Simulation summary

[LAK on r²SCAN geometries] amorphous InGaZnO4 of low density (5.53 g/cm³), Zn atom (bonded to 4 O; 3.18 Å from the defect) at an O vacancy holding one H (charge -1; as H on metal; the missing O was bonded to 1 Ga and 2 Zn; nearest metals Ga at 1.6 Å, Zn at 2.4 Å, Zn at 2.8 Å, Zn at 3.3 Å and Ga at 3.3 Å) (remark: such values missed their lab check; a learned potential made the glass; metals trap two of the electrons, and in HSE06 such forms are almost never as stable as charge +1): QCC C_Q for Zn-67 = -22.1 MHz